Mn2Fe (C2/m)
functional: SevenNet-0 (machine-learned potential)
remark: without LO-TO splitting
maximum zone-center phonon frequency (no LO-TO splitting): 291 cm^-1

K2LaYO4 (P2/m), strontium dopant on a potassium site (Sr_K) (site 2 of 2), sublattice concentration 1/8
functional: LDA
calculated largest energy gap near the Fermi level: 3.252 eV
calculated energy of the lowest unoccupied state relative to the highest occupied state: 0.000 eV

(010) Sr4Ca3Au2 surface (C2/m), 8.3 Å slab
functional: PBEsol
workfunction: 2.6 eV

Zr2Fe8SiGe3 (Amm2)
functional: r²SCAN
remark: doubtful
V/N: 14 Å^3/atom

Sc6As4SeS (C2)
functional: PBEsol
ΔHf: -1.6 eV atom⁻¹

SrCaPd2CuGe3 (P1)
functional: optB86b-vdW
DOS within ~0.4 eV of EF: 0.548 states/eV per atom

(001) ScCo4Sn2Ge4 surface (I-42m), 4.1 Å slab
functional: r²SCAN+rVV10
workfunction: 5.0 eV

(11-20) MgCd2HgTe4 surface (P3m1), 11.5 Å slab
functional: HSE06
E_vac − E_VBM: 5.8 eV

RbTaSBr4 (C2), neutral Br vacancy (2-fold site), 28-atom cell, from the pure elements
functional: SevenNet-l3i5+D3(BJ) (machine-learned potential)
defect formation enthalpy ΔHf: 2.1 eV

SrPd3Au2 (P6/mmm)
functional: LDA
DOS within ~0.4 eV of EF: 0.610 states/eV per atom

(110) ZrAgAl surface (I4mm), 10.7 Å slab
functional: optPBE-vdW
workfunction: 4.1 eV

Mg2PtPd3 (Cmmm), neutral Pd vacancy (next to 4 Mg, 4 Pd and 4 Pt), 36-atom cell, from the pure elements
functional: PBEsol
defect formation enthalpy ΔHf: 1.6 eV